SnHfPb₂O₆ (Pmm2); HSE06@PBE; calculated band gap 3.5 eV
ZrO₂ (zirconium dioxide) (C2/m), point defect V_O⁰ (site 2 of 4), 36-atom simulation cell, O-rich chemical potentials; DFT (PBE) (remark: doubtful: it includes the strain energy of another functional's geometry); formation energy 6.2 eV
rhombohedral antimony, point defect Hᵢ⁰, supercell size: 32 atoms; DFT-LDA (remark: doubtful); density of states within about 0.4 eV of the Fermi level 0.262 states/eV per atom
BiSbSe₂Te (C2/m), sheet, number of layers: 1; PBE+D3; ionization energy 5.4 eV